r2SCAN+SOC run on LaPdP (space group P6₃/mmc) finished: electronic DOS in a window of about ±0.2 eV centered on the Fermi energy = 0.240 states/eV per atom
r2SCAN run on CoPdAu₂Sn₄ (space group C2/m), (010) surface, 6.2 Å thick film finished: electronic DOS in a window of about ±0.2 eV centered on the Fermi energy = 0.500 states/eV per atom
HSE06 run on VPd₂Au₂ (space group I4/mmm), (110) surface, 3.9 Å thick film finished: electronic DOS in a window of about ±0.2 eV centered on the Fermi energy = 0.519 states/eV per atom
N12 run on MgHf2Ni4Al (space group P-3m1), (10-10) surface, 10.7 Å film finished: electronic DOS in a window of about ±0.2 eV centered on the Fermi energy = 0.627 states/eV per atom
HSE06 run on Pd₂AsTe, thin (112̄0)-oriented layer, roughly 8 angstroms thick finished: electronic DOS in a window of about ±0.2 eV centered on the Fermi energy = 0.343 states/eV per atom
HSE06 run on NiIn₂ (space group Fddd), (010) surface, 4.7 Å thick film finished: electronic DOS in a window of about ±0.2 eV centered on the Fermi energy = 0.505 states/eV per atom
HSE06 run on HfGe (space group Fm3̄m), (001) surface, 16.1 Å thick film finished: electronic DOS in a window of about ±0.2 eV centered on the Fermi energy = 0.167 states/eV per atom
HSE06 run on La₂YSc (space group R3m), (112̄0) surface, 5.3 Å thick film finished: electronic DOS in a window of about ±0.2 eV centered on the Fermi energy = 1.427 states/eV per atom
rev-vdW-DF2 run on MgScZr₂ (space group P4mm), (110) surface, 8.9 Å thick film finished: electronic DOS in a window of about ±0.2 eV centered on the Fermi energy = 1.484 states/eV per atom
LDA run on TaCoNi₂ (space group I4̄m2) finished: electronic DOS in a window of about ±0.2 eV centered on the Fermi energy = 0.940 states/eV per atom, mean carrier speed at the Fermi energy = 2.122 10⁵ m/s
PBEsol run on L12 TiIr3 (space group Pm-3m), (111) surface, 4.4 Å film (remark: doubtful) finished: electronic DOS in a window of about ±0.2 eV centered on the Fermi energy = 0.779 states/eV per atom
r2SCAN+D3(BJ) run on Ti₃Nb₂ (space group I4/mmm), (001) surface, 14.5 Å thick film finished: electronic DOS in a window of about ±0.2 eV centered on the Fermi energy = 1.657 states/eV per atom
PBEsol run on MnFe₂Ni₃ (space group C2/m) (remark: doubtful) finished: electronic DOS in a window of about ±0.2 eV centered on the Fermi energy = 1.292 states/eV per atom, spin polarisation in the vicinity of the Fermi level = -31.93 %, largest on-site spin moment = 2.271 μB
MVS run on BaMgPt₂Al (space group I4̄m2) finished: electronic DOS in a window of about ±0.2 eV centered on the Fermi energy = 0.433 states/eV per atom
HSE06 run on VW (space group Fd3̄m) finished: electronic DOS in a window of about ±0.2 eV centered on the Fermi energy = 0.790 states/eV per atom, mean carrier speed at the Fermi energy = 5.830 10⁵ m/s
HISS run on VMo6 (space group R-3m), (0001) surface, 12.6 Å film finished: electronic DOS in a window of about ±0.2 eV centered on the Fermi energy = 0.626 states/eV per atom